{"formula": "Cu(Si) Σ11 (113)/[11̄0] symmetric tilt grain boundary, fcc Cu host with Si at the boundary", "case": "solute concentration at the boundary of 1 atom/0.85 nm²", "xc": "DFT (r2SCAN)", "remark": "only its sign was checked against measurements", "Rice-Wang embrittlement energy per solute atom, signed negative for embrittlers and positive for cohesion enhancers, solute at its lowest-energy site on either fracture surface [eV]": -0.40, "change in ideal work of separation per area, solute in its most stable free-surface site on either side [J/m²]": -0.08}
{"formula": "amorphous InGaZnO4", "case": "Zn atom (bonded to 3 O; to 4 O without the defect; 2.16 Å from the defect) at an O vacancy holding one H (charge -1; as H on metal; the missing O was bonded to 1 In, 1 Ga and 1 Zn; nearest metals Ga at 1.4 Å, In at 1.7 Å, Zn at 2.2 Å, Zn at 3.3 Å and In at 3.5 Å)", "xc": "HSE06 on r²SCAN geometries", "remark": "such values missed their lab check; a learned potential made the glass; metals trap two of the electrons, and in HSE06 such forms are almost never as stable as charge +1", "⁶⁷Zn quadrupole coupling constant (C_Q) [MHz]": 51.0}